[r2SCAN+rVV10] BaPbBr4 (space group Pmc21): ρ_calc = 5.75 g/cm³, E_compound − E_competing phases = 10 meV atom⁻¹, cohesive energy (E_coh) = 3.67 eV/atom
[PBE] NaMnSnS4 (space group P2/m): ρ_calc = 3.45 g/cm³, E_compound − E_competing phases = 34 meV atom⁻¹, cohesive energy (E_coh) = 3.56 eV/atom, total density of states (TDOS) at EF = 0.30 per eV per atom